| Crystal | Space group | System | Theory | Remark | Result | lab value |
|---|---|---|---|---|---|---|
| NbWTi2O8 | Pm | - | r2SCAN | - | average bond length from Ti to its 6 closest atoms 1.968 angstrom | - |
| Ca3La3Pb2 | R-3m | neutral Pb vacancy defect (site 2 of 2), 32-atom cell | PBEsol | - | density of states within about 0.4 eV of the Fermi energy 0.967 states/eV per atom | - |
| PtS2 | P-3m1 | sheet, 3 layers | PBE+D3(BJ) | - | cleaving energy 0.62 J/m2 | - |
| (100) α-cristobalite silica surface | P4_12_12 | 4.9 Å film | LDA | - | IP 8.83 eV | SiO2 (amorphous): ionisation energy 9.4 eV |
| ThRhAl | P-62m | - | PBEsol | - | average volume per atom 20.0 Å3/atom | - |
| (100) WGeSi surface | I4mm | 11.4 Å film | MACE-MPA-0 (machine-learned potential) | - | surface energy γ 2.24 J/m2 | - |
| PtAg3Cu4 | R3m | - | PBEsol | - | computed bandgap 0.00 eV | - |
| (010) ordered PtSSe0.5Te0.5 surface | Cm | 5.6 Å film | LDA | doubtful | density of states within about 0.2 eV of the Fermi energy 0.430 states/eV per atom | - |
| Ga3Nb3N8 | P-6 | - | SevenNet-l3i5 (machine-learned potential) | - | Hill-averaged shear modulus GH 29.03 GPa; E_Hill 81.10 GPa; single-crystal elastic constant C11 156.4 GPa; single-crystal elastic constant C12 115.5 GPa; single-crystal elastic constant C13 105.7 GPa; single-crystal elastic constant C33 225.9 GPa | - |
| (010) Cd2ZnS2Se surface | Imm2 | 18.2 Å film | PBEsol+D3(BJ) | - | E_vac − E_CBM 4.45 eV | - |
| (0001) h-BN-type magnesium oxide surface | - | 6.3 Å film | PBE | - | average nearest-neighbor distance ⟨dNN⟩ 2.034 angstrom; distance between the top and bottom atomic planes of the slab 4.296 angstrom; shortest nearest-neighbor distance 2.034 angstrom | - |
| Ga3Al2AsSb4 | Imm2 | - | PBEsol | - | Hill-averaged shear modulus GH 31.47 GPa; E_Hill 79.33 GPa; VRH Poisson's ratio 0.261; Vickers hardness (empirical model) 4.751 GPa | - |
| ScZnSi | P-6m2 | neutral H interstitial, 36-atom cell, from the pure elements | MACE-MPA-0 (machine-learned potential) | doubtful: it relaxed to a cell whose proportions differ from the given one's by over 8% | formation enthalpy -0.12 eV | - |
| Mg5Zn2O7 | C2/m | - | PBE | doubtful: it includes the strain energy of another functional's geometry | formation energy -2.32 eV/atom | - |
| ordered Ge0.2Si0.8 | Imma | neutral Si vacancy defect (site 2 of 4), 30-atom cell | r2SCAN | - | mean outward NN displacement Δr around the defect -0.119 angstrom; maximum atomic displacement in the host lattice 0.184 angstrom | - |
| BP | P63/mmc | sheet, 3 layers | rev-vdW-DF2 | - | average nearest-neighbor distance ⟨dNN⟩ 1.853 angstrom; vertical distance between the top and bottom atoms 7.155 angstrom; mean interlayer distance 3.577 angstrom | - |